YCr6Ge6 (Amm2) by DFT-r2SCAN => formation enthalpy -0.2 eV atom⁻¹
CsCuAmSe3 (Cmcm) by r²SCAN+rVV10 => formation enthalpy -1.3 eV atom⁻¹
YAg5Zn7 (Imm2) by DFT-r2SCAN => formation enthalpy -0.1 eV atom⁻¹
Ca4GeP4 (P42/nmc) by DFT-r2SCAN => formation enthalpy -1.1 eV atom⁻¹
Ni6AlSi (P4/mmm) by DFT-r2SCAN => formation enthalpy -0.4 eV atom⁻¹
RbNa2BiF6 (R3) by DFT-r2SCAN => formation enthalpy -2.8 eV atom⁻¹
Sr3Pt2Al9 (Immm) by DFT-r2SCAN => formation enthalpy -0.5 eV atom⁻¹
Sr3Mn2N4 (Pnna) by DFT-r2SCAN => formation enthalpy -0.8 eV atom⁻¹